| crystal | symmetry | case | theory | remark | result |
|---|---|---|---|---|---|
| 1T-TaS2 | P-3m1 | 2D slab, number of layers: 5 | vdW-DF-cx | - | calculated band gap 0.00 eV |
| Sn4SbAs2 | I-42m | (1 0 1) surface plane, 15.7-Å-thick slab | r2SCAN | - | mean density of states in a window of roughly ±0.2 eV centred on EF 0.360 states/eV per atom |
| Nb5Mo4Cu intermetallic | P4/mmm | (1 1 0) surface plane, 9.1-Å-thick slab | PBEsol | - | vacuum work function 4.55 eV |
| PtNi2Ga intermetallic | I-4m2 | - | PBEsol | - | formation energy per atom -0.38 eV atom⁻¹ |
| LaIr2SnSb | Cmme | In substituting for Sn, 1 in 6 | optB88-vdW | doubtful: it includes the strain energy of another functional's geometry | substitution energy -0.06 eV |
| Co3PtCu3 | R3m | - | r2SCAN | - | mean density of states in a window of roughly ±0.2 eV centred on EF 0.657 states/eV per atom; spin polarisation in the vicinity of the Fermi level -56.08 %; largest atomic spin magnetic moment 2.043 Bohr magnetons |
| SrSbS2I | P21/m | (0 1 0) surface plane, 15.7-Å-thick slab | LDA | - | electron affinity (EA) 3.74 eV |
| Pb4SSe3 | P21/m | (0 0 1) surface plane, 12.1-Å-thick slab | PBEsol | - | VBM depth below vacuum 4.41 eV |
| CaMg5Se6 | P31m | - | r2SCAN | - | formation energy per atom -1.56 eV atom⁻¹ |
| Ba3SrSnS5 (barium strontium tin sulfide) | Cm | - | HSE06 | doubtful | power reflection coefficient at 589 nm 25.25 %; n(589 nm) 3.019; imaginary part of the refractive index at 589 nm 0.045 |
| MnP-type NiSi | - | (0 0 1) surface plane, 13.8-Å-thick slab | PBEsol | - | specific surface energy 2.12 J/m2 |
| MgScNi4 intermetallic | F-43m | V_Mg^× defect, 24 atoms/cell | LDA | - | mean density of states in a window of roughly ±0.4 eV centred on EF 0.857 states/eV per atom |
| Ru4Ni3 intermetallic | C2/m | (0 0 1) surface plane, 15.2-Å-thick slab | LDA | - | mean density of states in a window of roughly ±0.2 eV centred on EF 1.181 states/eV per atom |
| AlIn3NP3 | Cm | V_P^× defect (site 6 of 6), relative to the pure elements, supercell of 48 atoms | LDA | doubtful: it includes the strain energy of another functional's geometry | defect formation energy 2.08 eV |
| Ba2SiGeTe6 | P1 | - | PET-OMAD-S (machine-learned potential) | - | aggregate shear-wave velocity VS 1.170 km s⁻¹; Debye temperature derived from elastic moduli 118.5 K |
| TaWB2 (tantalum tungsten boride) | Pm | - | PBEsol | - | mean density of states in a window of roughly ±0.4 eV centred on EF 0.331 states/eV per atom; WB–TaB mixing energy (Cmcm endmembers as reference) -15.50 meV atom⁻¹ |
| Cs2AsP2 | C2/m | - | PET-OMat-S (machine-learned potential) | - | average volume per atom 39.4 A^3/atom |
| Ruddlesden-Popper ZrBa2O4 | I4/mmm | Ca_Zr defect, 1 in every 5 substituted | PBEsol | - | cell spin magnetic moment 1.908 Bohr magnetons; largest atomic spin magnetic moment 0.314 Bohr magnetons |
| Y2OBr2 | - | V_O^× defect in a sheet, 20 atoms/cell | HSE06 | - | calculated electronic gap between occupied and empty levels 0.129 eV |
| La2Y2Zn3Ga intermetallic | R3m | - | rVV10 | doubtful: it includes the strain energy of another functional's geometry | La4Zn3Ga–Y4Zn3Ga mixing energy (R-3m endmembers as reference) 21.01 meV atom⁻¹ |
| MoPAs | C2/m | (1 1 0) surface plane, 11.8-Å-thick slab | r2SCAN+SOC | - | vacuum work function 4.80 eV |
| Ga2In5P5As2 | Cm | Sn_Ga defect (next to 4 P), 1 in every 6 substituted | PET-MAD-S 1.6+D3(BJ) (machine-learned potential) | - | substitution energy 0.82 eV |
| Pt3Ge (platinum germanide) | C2/m | - | r2SCAN | - | mean density of states in a window of roughly ±0.4 eV centred on EF 0.327 states/eV per atom |
| Ti2TaW2Mo4 | C2/m | (100) surface, 12.7 Å film | HSE06 | - | mean density of states in a window of roughly ±0.2 eV centred on EF 0.662 states/eV per atom |
| AgSb2Te4 | R-3m | - | optB88-vdW | - | calculated band gap 0.00 eV |
| TiV7 | R-3m | neutral V-on-Ti antisite, 32-atom cell | HSE06 | - | mean density of states in a window of roughly ±0.4 eV centred on EF 1.284 states/eV per atom |
| Ca5Y3S8 (calcium yttrium sulfide) | R-3m | N_i^× defect, 32 atoms/cell | PBEsol | - | mean density of states in a window of roughly ±0.4 eV centred on EF 0.182 states/eV per atom |
| YRhPdIn intermetallic | F-43m | - | HISS | - | calculated band gap 0.00 eV |
| Ba3Sn2O7 (barium tin oxide) | I4/mmm | Bi_Sn defect, 1 in every 4 substituted | LDA | doubtful | calculated largest energy gap near the Fermi level 0.857 eV |
| TaRu2In intermetallic | P4/mmm | (1 1 0) surface plane, 9.0-Å-thick slab | LDA | doubtful: it includes the strain energy of another functional's geometry | specific surface energy 2.31 J/m2 |
| Ba2HgSbBi | Cmc21 | (1 0 0) surface plane, 7.4-Å-thick slab | WC | - | calculated Eg^dir 0.618 eV |
| Mg2Cu intermetallic | Fddd | (0 1 0) surface plane, 4.5-Å-thick slab | EAM (force field) | - | specific surface energy 0.65 J/m2 |